Relaxed structures from a DFT study of C on As's site next to Si on Ga's site in GaAs (F-43m)

They can include metastable forms, forms that only their symmetry keeps from distorting, and reference structures, such as a clean host or a free molecule. Many lattices were held, and may come from another functional. Learned potentials proposed many of the starting structures, and made any amorphous part.

A supercell with the defect (107 As, 1 C, 107 Ga and 1 Si atoms), relaxed in r2SCAN:
216
Lattice="0 0 -17.0037 17.0042 0 0 0 -17.0043 0" pbc="T T T"
Ga 5.651 -17 -17
Ga 14.228 -14.228 -16.991
Ga 17.001 -5.651 -16.999
As 1.386 -15.706 -15.704
As 1.433 -4.19 -15.658
As 4.191 -1.433 -15.659
As 15.706 -1.386 -15.704
As 7.082 -15.59 -15.589
As 12.758 -15.597 -15.597
As 4.236 -12.771 -15.591
As 9.921 -12.758 -15.592
As 15.597 -12.758 -15.597
As 1.418 -9.918 -15.59
As 7.078 -9.922 -15.592
As 12.758 -9.921 -15.592
As 4.245 -7.077 -15.595
As 9.922 -7.078 -15.593
As 15.59 -7.082 -15.589
As 7.077 -4.245 -15.595
As 12.771 -4.236 -15.591
As 9.918 -1.418 -15.59
Ga 14.229 -16.991 -14.229
Ga 5.667 -14.174 -14.173
Ga 11.34 -14.174 -14.173
Ga 16.991 -14.229 -14.229
Ga 2.83 -11.343 -14.177
Ga 8.502 -11.336 -14.174
Ga 14.173 -11.34 -14.173
Ga 0.003 -8.497 -14.174
Ga 5.663 -8.498 -14.176
Ga 11.337 -8.502 -14.174
Ga 8.498 -5.663 -14.176
Ga 14.174 -5.667 -14.173
Ga 2.832 -5.628 -14.213
Ga 0.029 -2.843 -14.197
Ga 5.628 -2.833 -14.212
Ga 11.343 -2.83 -14.177
Ga 2.843 -0.029 -14.198
Ga 8.497 -0.003 -14.174
As 4.236 -15.591 -12.77
As 9.921 -15.592 -12.757
As 15.598 -15.598 -12.758
As 1.413 -12.796 -12.795
As 7.083 -12.755 -12.755
As 12.756 -12.756 -12.755
As 4.246 -9.92 -12.758
As 9.919 -9.919 -12.755
As 15.592 -9.921 -12.757
As 1.421 -7.061 -12.778
As 7.083 -7.083 -12.755
As 12.755 -7.083 -12.755
As 4.247 -4.247 -12.761
As 9.92 -4.246 -12.757
As 15.591 -4.236 -12.77
As 1.42 -1.42 -12.759
As 7.061 -1.421 -12.778
As 12.796 -1.413 -12.795
Ga 0.004 -11.356 -11.355
Ga 11.356 -0.004 -11.355
Ga 2.831 -14.178 -11.342
Ga 8.502 -14.175 -11.336
Ga 14.174 -14.174 -11.339
Ga 5.665 -11.337 -11.336
Ga 11.337 -11.337 -11.336
Ga 2.83 -8.492 -11.345
Ga 8.501 -8.501 -11.337
Ga 14.175 -8.502 -11.336
Ga 0.006 -5.657 -11.347
Ga 5.664 -5.664 -11.338
Ga 11.337 -5.665 -11.336
Ga 2.835 -2.835 -11.335
Ga 8.492 -2.83 -11.345
Ga 14.178 -2.831 -11.341
Ga 0.01 -0.01 -11.334
Ga 5.657 -0.005 -11.347
As 1.418 -15.591 -9.917
As 7.079 -15.593 -9.922
As 12.758 -15.592 -9.92
As 4.246 -12.758 -9.92
As 9.919 -12.755 -9.919
As 15.592 -12.758 -9.921
As 1.415 -9.923 -9.922
As 7.083 -9.919 -9.919
As 12.755 -9.919 -9.919
As 4.246 -7.081 -9.917
As 9.919 -7.083 -9.919
As 15.593 -7.079 -9.922
As 1.417 -4.249 -9.917
As 7.081 -4.246 -9.917
As 12.758 -4.246 -9.92
As 4.249 -1.417 -9.917
As 9.922 -1.415 -9.922
As 15.591 -1.418 -9.917
Ga 0.003 -14.176 -8.496
Ga 5.664 -14.177 -8.497
Ga 11.337 -14.175 -8.501
Ga 2.83 -11.346 -8.491
Ga 8.501 -11.338 -8.5
Ga 14.175 -11.337 -8.502
Ga 0.006 -8.489 -8.488
Ga 5.665 -8.501 -8.501
Ga 11.338 -8.501 -8.5
Ga 2.831 -5.662 -8.49
Ga 8.501 -5.665 -8.5
Ga 14.177 -5.664 -8.497
Ga 0.008 -2.828 -8.493
Ga 5.662 -2.832 -8.49
Ga 11.346 -2.83 -8.491
Ga 2.828 -0.008 -8.493
Ga 8.489 -0.006 -8.488
Ga 14.176 -0.003 -8.496
As 4.245 -15.595 -7.077
As 9.922 -15.593 -7.079
As 15.59 -15.59 -7.081
As 1.421 -12.778 -7.061
As 7.083 -12.756 -7.083
As 12.755 -12.755 -7.083
As 4.246 -9.917 -7.081
As 9.919 -9.919 -7.083
As 15.593 -9.923 -7.079
As 1.409 -7.051 -7.051
As 7.083 -7.083 -7.083
As 12.756 -7.083 -7.083
As 4.243 -4.243 -7.072
As 9.918 -4.246 -7.081
As 15.595 -4.245 -7.077
As 1.418 -1.418 -7.07
As 7.051 -1.409 -7.051
As 12.778 -1.421 -7.061
Ga 8.498 -14.177 -5.663
Ga 14.174 -14.174 -5.666
Ga 0.006 -11.349 -5.656
Ga 5.664 -11.339 -5.663
Ga 11.337 -11.337 -5.664
Ga 2.831 -8.492 -5.661
Ga 8.501 -8.501 -5.664
Ga 14.177 -8.498 -5.663
Ga 5.664 -5.664 -5.663
Ga 11.339 -5.664 -5.663
Ga 8.492 -2.831 -5.661
Ga 11.349 -0.005 -5.656
Ga 17.002 -17.001 -5.649
Ga 2.834 -14.213 -5.628
Ga 0.008 -5.604 -5.603
Ga 2.832 -2.832 -5.628
Ga 14.214 -2.834 -5.627
Ga 5.604 -0.008 -5.604
As 1.435 -15.659 -4.19
As 7.077 -15.595 -4.245
As 12.771 -15.591 -4.236
As 4.247 -12.76 -4.247
As 9.92 -12.757 -4.246
As 15.591 -12.771 -4.236
As 1.417 -9.918 -4.248
As 7.081 -9.917 -4.246
As 12.758 -9.92 -4.246
As 4.242 -7.072 -4.243
As 9.917 -7.081 -4.246
As 15.595 -7.077 -4.245
As 7.072 -4.243 -4.243
As 12.761 -4.246 -4.246
As 9.918 -1.417 -4.248
As 15.659 -1.435 -4.191
As 1.394 -4.148 -4.148
As 4.149 -1.394 -4.148
Ga 0.028 -14.201 -2.841
Ga 5.628 -14.213 -2.833
Ga 11.343 -14.178 -2.83
Ga 2.834 -11.337 -2.833
Ga 8.492 -11.346 -2.83
Ga 14.178 -11.343 -2.83
Ga 0.008 -8.494 -2.827
Ga 5.662 -8.491 -2.831
Ga 11.346 -8.492 -2.83
Ga 8.491 -5.662 -2.831
Ga 2.831 -5.63 -2.831
Ga 14.214 -5.628 -2.832
Ga 5.63 -2.831 -2.831
Ga 11.337 -2.834 -2.833
Ga 8.494 -0.008 -2.827
Ga 14.201 -0.028 -2.841
Ga 0.191 -2.575 -2.574
Ga 2.575 -0.192 -2.574
As 4.191 -15.659 -1.434
As 15.705 -15.705 -1.383
As 9.918 -15.59 -1.418
As 1.419 -12.76 -1.419
As 7.061 -12.778 -1.421
As 12.795 -12.795 -1.414
As 4.248 -9.918 -1.417
As 9.922 -9.922 -1.416
As 15.59 -9.918 -1.418
As 1.417 -7.071 -1.417
As 7.051 -7.051 -1.41
As 12.778 -7.061 -1.421
As 9.918 -4.248 -1.417
As 15.659 -4.191 -1.433
As 4.149 -4.149 -1.396
As 7.071 -1.417 -1.417
As 12.76 -1.419 -1.419
C 1.324 -1.325 -1.326
Ga 2.576 -2.576 -0.192
Si 0.226 -0.226 -0.225
Ga 2.842 -14.2 -0.028
Ga 8.497 -14.175 -0.003
Ga 11.356 -11.356 -0.003
Ga 0.009 -11.335 -0.009
Ga 5.656 -11.348 -0.005
Ga 2.828 -8.495 -0.007
Ga 8.489 -8.489 -0.005
Ga 14.175 -8.497 -0.003
Ga 11.349 -5.657 -0.005
Ga 5.604 -5.604 -0.008
Ga 8.495 -2.828 -0.007
Ga 14.2 -2.842 -0.028
Ga 11.335 -0.009 -0.009
